Calculated properties

When H interstitial defect in amorphous In₂O₃ (sample #4, 180 atoms) is calculated with DD-PBE0 (remark: a learned potential made the glass; the activation energy is too high, to judge by measurements), the long-range migration enthalpy E_m from the ground-state site, q = +1 is 1.39 eV. When an O atom (bonded to 1 In, 1 Ga and 1 Zn at 1.92 to 2.06 Å) in amorphous In-Ga-Zn oxide (In:Ga:Zn = 3:2:1) (defect-free, quenched sample 2) is calculated with HSE06 on r2SCAN geometries (remark: such values missed their lab check; a learned potential made the glass), the nuclear quadrupole coupling constant C_Q of ¹⁷O is 4.64 MHz. We ran PBE0-D3(BJ)//ωB97X-D3(BJ) on the gas-phase dissociative electron attachment e⁻ + GeMe3(NC4H8) → GeMe3⁻ + NC4H8 (ligand: pyrrolidino) (remark: not checked against measurements) and found that its reaction threshold energy from thermochemistry at 0 K is 1.95 eV. We ran HSE06 on r2SCAN geometries on an O atom (bonded to 1 In and 2 Ga; 2.97 Å from the defect) at interstitial H (charge -1; as a hydroxyl; nearest metals Ga at 2.4 Å, Ga at 2.4 Å, Zn at 2.5 Å, In at 3.1 Å and In at 3.2 Å) in amorphous InGaZnO₄ generated with a cooling rate of 3 K/ps (remark: such values missed their lab check; a learned potential made the glass; metals trap two of the electrons, and in HSE06 such forms are almost never as stable as charge +1; includes a lasting rearrangement of the glass) and found that its nuclear quadrupole coupling constant C_Q of ¹⁷O is 6.28 MHz. When SiF₃I* → SiF₂I* + F* on Ni/Si-terminated NiSi(111) is calculated with optB88-vdW//rev-vdW-DF2 (remark: the same calculation in rev-vdW-DF2 missed its lab check; only an estimate, as no saddle converged), the intrinsic activation energy of the surface step, from the adsorbed reactant is 0.41 eV and the apparent activation energy relative to the gas-phase reactant is -0.07 eV. We ran r2SCAN on HSE06 geometries on a native carbon interstitial (Cᵢ) in zinc-blende SiC (3C stacking, Q = 0 e, electron spin 1, defect symmetry ≈ D_2d (-42m)) (remark: such values missed their lab check; not corrected for spin contamination) and found that its spin-spin contribution to the zero-field splitting D is 2557 MHz and its absolute value of the rhombic ZFS parameter E (spin-spin part) is 0.00 MHz. We ran HSE06 at r2SCAN's lattice on the carbon–carbon complex (C_O–C_Si) in α-quartz SiO₂ (charge +1, C1 symmetry, local vibrational mode: the highest of 3) (remark: its lab check passed, but had no case like this) and found that its harmonic wavenumber ν̃ is 1559 1/cm. When an O atom (neighbours Zn at 2.04 Å (which has 5 O), In at 2.08 Å (5 O), In at 2.14 Å (6 O), Zn at 2.22 Å (5 O)) in a-InZnO (In:Zn = 2:1) (no defects, quench #1) is calculated with r2SCAN meta-GGA (remark: not checked against measurements; a learned potential made the glass), the initial-state contribution to the O 1s binding energy shift from the average over O atoms in the defect-free film is -0.43 eV.